Computed values

Q: What does LDA give for a neutral B antisite on the Ni site (BNi) in cubic Ni₆BSn₂ (Fm3̄m) (36-atom cell)?
A: The DOS within ~0.4 eV of E_F is 0.580 states/eV per atom.

Q: What does HSE06 give for a (010)-oriented surface of monoclinic Ag₄SiSe₄ (Cm) (8.8 Å film)?
A: The calculated energy gap is 0.88 eV.

Q: What does HSE06 give for a (001)-oriented surface of monoclinic HfTi₄C₂N₃ (C2/m) (14.5 Å film)?
A: The calculated energy gap is 0.00 eV.

Q: What does r2SCAN give for a Mn-for-Ru substitution (MnRu) in hexagonal RuIr₃ (P6₃/mmc) (1 in 6)?
A: The substitutional energy is -1.07 eV.

Q: What does r²SCAN+D3(BJ) give for Bi6Se4S2Te3 (P-1)?
A: The hole effective mass m_h* harmonically averaged over directions is 0.442 m_e.

Task: estimate the HSE12 result for a (100)-oriented surface of tetragonal SmNi₂Ge₂ (I4/mmm) (4.1 Å film).
Answer: work function φ 3.80 eV

Task: estimate the PBEsol result for a vanadium-for-Ir substitution in rhombohedral Sr₄IrO₆ (R3̄c) (1 in 4).
Answer: total magnetic moment per cell 2 μ_B and largest single-site spin moment (m_max) 0.396 μ_B

Q: What does LDA+U give for a Sr-for-Ir substitution (SrIr) in rutile-type IrO₂ (1 in 8)?
A: The DOS within ~0.4 eV of E_F is 0.552 states/eV per atom.